First-principles data

We ran HSE06 on Si3C2Ge in Cm and found that its calculated VBM–CBM gap is 0.00 eV.